Computed values

r2SCAN meta-GGA run on SrNb2O11P2(0001) (space group #166), a half layer of Sr termination above O finished: tensile surface stress τ averaged over in-plane directions = -0.2 N/m